Simulation summary

BaMgSn2Se6 (space group P-1, triclinic) by r²SCAN → formation energy -0.96 eV/atom
NiCuAuSe (space group Pm, monoclinic) by r2SCAN+rVV10 → formation energy -0.09 eV/atom
W5RuCd (space group P4/nmm, tetragonal) by r²SCAN → formation energy 0.01 eV/atom
FrDy2AlO5 (space group I4/mcm, tetragonal) by r²SCAN → formation energy -3.05 eV/atom
Cu3SiTe (space group R-3m) by r2SCAN+rVV10 → formation energy 0.05 eV/atom
CaY2Te4 (space group C2/m, monoclinic) by r2SCAN+rVV10 → formation energy -1.75 eV/atom
Ag22Cd14Zn8S9 (space group P-4m2, tetragonal) by r2SCAN+rVV10 → formation energy -0.33 eV/atom
GaHf2O4 (space group Cm, monoclinic) by r²SCAN → formation energy -2.94 eV/atom
Fe6Cu2Al (space group R-3, rhombohedral) by r²SCAN → formation energy 0.03 eV/atom
Cu2SiO3(SeO3) (space group P-1) by r2SCAN+rVV10 → formation energy -1.44 eV/atom
KCoO2 (space group I-42d, tetragonal) by HSE06 → formation energy -1.44 eV/atom
FeCo2Si5 (space group C2/m), no spin by r²SCAN → formation energy -0.23 eV/atom